Neutral Vac_Ge in SnPtGe (space group F-43m) (24-atom cell, from the pure elements) was studied in MS-B86bl (remark: doubtful: it includes the strain energy of another functional's geometry), where its E_f equals 0.6 eV. Neutral Vac_Al in ScCu9Al2 (space group C2/m) (36-atom cell, from the pure elements) was studied in PBEsol, where its E_f equals 2.1 eV. Within PBEsol, a substitutional vanadium impurity at the W site in WTi3C4 (space group I4/mmm) (1 in 4) is found to have an electronic DOS in a window of about ±0.4 eV centered on the Fermi energy of 0.303 states/eV per atom. Within PBEsol, neutral Vac_O (4-fold site) in NaUO4 (space group R-3m) (24-atom cell) is found to have an average displacement of first-nearest-neighbor atoms away from the defect site of 0.217 Å and a largest displacement of a host atom of 0.658 Å. Within r²SCAN+D3(BJ), neutral Va_S (site 5 of 6) in WVS3Te (space group P3m1) (36-atom cell) is found to have an electronic DOS in a window of about ±0.4 eV centered on the Fermi energy of 0.267 states/eV per atom, a spin polarisation in the vicinity of the Fermi level of 6.09 %, a net μ_spin per cell of 7.885 μB and a maximum site-projected spin moment of 1.681 μB. I_Te in RbK2TeH (space group P4/mmm) (1 in 8) was studied in r²SCAN+rVV10 (remark: doubtful), where its net μ_spin per cell equals 0.250 μB and its maximum site-projected spin moment equals 0.013 μB. MoPt2-type WPt2 was studied in LDA, where its electronic DOS in a window of about ±0.4 eV centered on the Fermi energy equals 0.509 states/eV per atom. Within r²SCAN, a 2D sheet of NiSe2 is found to have an E_vac − E_VBM of 5.2 eV. the (10-10) La3As2S surface (space group P-3m1) (11.1 Å film) was studied in r²SCAN, where its surface formation energy equals 1.6 J/m2. Within r²SCAN+D3(BJ)-ATM, the (110) surface of CaSc4Pd5 (space group P4/mmm) (7.0 Å film) is found to have a work function of 3.5 eV. the (110) SrSbS2I surface (space group P2_1/m) (12.6 Å film) was studied in HISS, where its electron affinity equals 3.7 eV. the (100) ScAuAg surface (space group P4/nmm) (8.8 Å film) was studied in HSE06, where its work function equals 3.9 eV. Within r²SCAN, Si_Co in Heusler FeCo2Ga (1 in 16) is found to have an electronic DOS in a window of about ±0.4 eV centered on the Fermi energy of 0.400 states/eV per atom, a spin polarisation in the vicinity of the Fermi level of -12.85 %, a net μ_spin per cell of 41.31 μB and a maximum site-projected spin moment of 3.007 μB. Within MS0, Hf2CN (space group R3m) is found to have an electronic DOS in a window of about ±0.4 eV centered on the Fermi energy of 0.311 states/eV per atom. the (110) PdZn5 surface (space group Amm2) (4.6 Å film) was studied in PBEsol (remark: doubtful), where its electronic DOS in a window of about ±0.2 eV centered on the Fermi energy equals 0.367 states/eV per atom. Within HSE06, Ca2Sc2AlZn7 (space group Cmm2) (close pair) (remark: doubtful: the average over energy may be far from the value at the Fermi level itself, and can even change the other way) is found to have an electronic DOS in a window of about ±0.4 eV centered on the Fermi energy of 0.392 states/eV per atom. A (11-20)-cut slab of ScInS2 (about 7 Å thick (on the ordered crystal's own axes), with Se for the outermost S) was studied in HSE06, where its calculated electronic band gap equals 1.8 eV. the (11-20) NaIrS2 surface (space group P-3m1) (3.6 Å film) was studied in PBEsol, where its calculated electronic band gap equals 0.0 eV. Within r²SCAN+rVV10, the (110) Rh4Co surface (space group I4/m) (4.2 Å film) is found to have a magnetization M of 1.5 μB/atom. Within PET-MAD-S 1.6 (machine-learned potential), KPbBr3 (space group Cmcm) is found to have a mean atomic volume of 35 Å^3/atom. Within HSE06, neutral Vac_Au (site 2 of 5) in Au12CuIn3 (space group P4/mmm) (32-atom cell, from the pure elements) (remark: doubtful: it includes the strain energy of another functional's geometry) is found to have an E_f of 0.3 eV. The (100) surface of Ge2STe (space group P21/m) (5.8 Å film) was studied in HSEsol+SOC (remark: doubtful: the cell's symmetry or starting geometry may have kept it from a lower structure), where its calculated minimum direct band gap equals 1.335 eV. Within LDA, the (100) surface of Ca2CuO3 (space group Immm) (9.7 Å film) is found to have a work function of 3.0 eV. Within PBEsol, a neutral Ti vacancy (next to 3 N and 1 O) in Ti8N4O (space group P-4m2) (26-atom cell, from the pure elements) is found to have an E_f of 3.1 eV.